hydroxylated monoclinic HfO2(-111), with 2.3 terminal OH and 2.3 bridging OH per nm², reaction O-H* + Ir(acac)3 → O-Ir(acac)2* + Hacac (first ligand exchange), 1.31 nm² cell by rev-vdW-DF2//r²SCAN+rVV10 (remark: not checked against measurements; a structure isn't fully relaxed) → reaction energy (from the separated reactants to the separated products) 0.91 eV, reaction energy (from the separated reactants to the separated products, at the best site found) -0.79 eV, reaction energy (from the separated reactants to the adsorbed products, before desorption) -0.72 eV
the reaction Ir(CH2CHCHCH2)(Cp)* + H* → Ir(CH2CHCHCH2)* + CpH* on Ir(111) by harmonic transition-state theory on rev-vdW-DF2 (remark: this method missed its lab check on barriers; the path may rise further; only an estimate, as no saddle converged) → log10 of the forward rate constant in s⁻¹ (200 °C, per site at unit coverages) 3.2, log10 of the forward rate constant in s⁻¹ (300 °C, per site at unit coverages) 5.1, log10 of the forward rate constant in s⁻¹ (400 °C, per site at unit coverages) 6.4, log10 of the backward rate constant in s⁻¹ (300 °C, per site at unit coverages) -16.5
Mo (Im-3m), tensile loading in the [221] direction, uniaxial stress state by RPBE → true tensile stress (at 15% tensile strain) 24.6 GPa, true tensile stress (at 17.5% tensile strain) 27.0 GPa, true tensile stress (at 20% tensile strain) 29.1 GPa
bilayer of GaSe-type In2SSe (Se-In-In-S from the bottom) on InSe midway between AbbA BccB and AbbA CaaC stacking, atomic planes listed from the bottom, A/B/C for anions, layers strained to share one in-plane unit cell by HSE06-D3(BJ) on r²SCAN+rVV10 geometries (remark: not checked against measurements) → electrostatic potential step (vacuum above minus below) -182.4 mV
a single Mo adatom on one layer of pseudomorphic Pd on Cu(111) by RPBE (remark: not checked against measurements; the adatom is metastable, as it's lower once it enters or rearranges the surface; it may sink or react before it hops; the adatom is partly embedded, or the surface buckles under it; functionals disagree on its spin; the added element's arrangement is assumed) → hopping diffusion barrier in the easiest direction 0.218 eV, barrier for exchange with a surface atom 0.422 eV
a Si dangling bond (backed by two Ge and one Si) with added Br near the interface of HfO2/SiO2 on Si0.75Ge0.25(001) strained to Si, 0.6 Å into the Si0.75Ge0.25 from interface 4, the lower (001) face of Si0.75Ge0.25 against SiO2 by HISS (remark: one site in one model; shallow levels aren't counted; a lower structure may be missing) → stable charge across the gap of Si0.75Ge0.25 0.00 e
β-Si3N4(0001) slab carrying 6.0 NH2 and 6.0 NH per square nanometer, recoil ejection of H from the surface, PKA: outermost H with 1 H–N bond to the surface, E_PKA = 5.363 eV, direction: outward normal, cell: 1.50 nm², temperature: 0 K, one trajectory by r²SCAN molecular dynamics → gain in potential energy (at 1.82 fs) 2.13 eV, gain in potential energy (at 4.51 fs) 4.14 eV, gain in potential energy (at 8.9 fs) 4.69 eV, gain in potential energy (at 15.69 fs) 4.87 eV, gain in potential energy (at 23.26 fs) 4.90 eV
aqueous half-reaction [Ru(C3H4N2)(H2O)5]³⁺ + e⁻ ⇌ [Ru(C3H4N2)(H2O)5]²⁺, ligand, in any protonation state: pyrazole by PBE0-D3(BJ)/SMD//B3LYP-D4 with no outer waters and a literature proton hydration energy (remark: the same calculation in ωB97M-V/SMD missed its lab check; the method's mean absolute error on like measurements is 0.38 V) → standard reduction potential vs SHE 0.72 V